Calculated properties

With HSE06, we obtain for Ga on Si's site next to In on Si's site in diamond cubic Si (Fd-3m) (charge -1, spin 1/2, about C3v symmetry, nucleus: Ga with 3 Si at 2.36 to 2.37 Å and 1 In at 2.68 Å, part of the defect and with the most spin) a net spin within the atom's Voronoi cell of 0.282 electrons, a s-orbital spin population in the atom's PAW sphere of 0.007 electrons, a p contribution to the site's PAW-sphere spin magnetisation of 0.214 electrons and a d-projected spin magnetization within the atom's PAW sphere of 0.010 electrons. With PBEsol on HSE06 geometries, we obtain for an Al_Si-O_i pair in 4H-silicon carbide (No. 186) (4H polytype, charge 0, spin 1/2, on the quasi-cubic site of Si, about Cs symmetry, nucleus: Si with 4 C at 1.82 to 1.88 Å, 1.82 Å from the atom with the most spin, mean of 2 alike) a net spin within the atom's Voronoi cell of 0.011 electrons. With PBEsol on HSE06 geometries, we obtain for a V_Hf center in baddeleyite-type hafnium oxide (charge -1, spin 1/2, about C1 symmetry, nucleus: Hf with 7 O at 2.05 to 2.24 Å, 5.77 Å from the atom with the most spin) (remark: the state is in doubt) a net spin within the atom's Voronoi cell of 0.001 electrons.